Zn2HgAsI3 (100) surface in Pmm2 by r²SCAN+rVV10 → surface energy 0.28 J/m²
Sc2SiSe in Cmcm by r²SCAN → bulk modulus 93 GPa
Li5Si2B12 in P-1 by r²SCAN → density 1.86 g/cm³, energy above competing phases 37 meV/atom, cohesive energy 5.03 eV/atom, states at Fermi level 0.06 per eV per atom
tetragonal YOF by r²SCAN → density 5.14 g/cm³, energy above competing phases 17 meV/atom, cohesive energy 6.81 eV/atom [experiment: YOF (rhombohedral, R-3m): density 5.23 g/cm³ (powder, X-ray density, X-ray diffraction)]
PbGe2As2 in R-3m by optB86b-vdW → volume 23.0 Å³ per atom
Zr2O3S in Pcca, temperature: 300 by Boltzmann equation in the hybrid HSE06 → mean lattice thermal conductivity at 300 K by the Boltzmann equation in HSE06 4.14 W/(m K), mean width of the phonons, as a share of their frequency, at 300 K by the Boltzmann equation in HSE06 3.30 %, share of the lattice thermal conductivity that is tunnelling between modes at 300 K by the Boltzmann equation in HSE06 23.14 %
In7GaP8 in F-43m by Boltzmann equation in r²SCAN+rVV10 → ratio of the best direction's lattice thermal conductivity to the worst's at 300 K by the Boltzmann equation in r2SCAN 1.00, lattice thermal conductivity in its worst direction at 300 K by the Boltzmann equation in r2SCAN 42.55 W/(m K), mean width of the phonons, as a share of their frequency, at 300 K by the Boltzmann equation in r2SCAN 0.28 %, mean lattice thermal conductivity at 300 K by the Boltzmann equation in r2SCAN 42.55 W/(m K)
TlCuO in I41/a by r²SCAN+U → net magnetic moment 0.00 μB per atom
SrW2O6 in C2/m by r²SCAN+U → lowest optical vibration at Γ 88 cm⁻¹
GaGe2AsTe6 in R3 by r²SCAN+rVV10 → bulk modulus 29 GPa
Zr4CN3 in P-3m1 by r²SCAN → volume 12.6 Å³ per atom
Tc8BC in P-6m2 by GGA-PBEsol → formation energy -0.08 eV per atom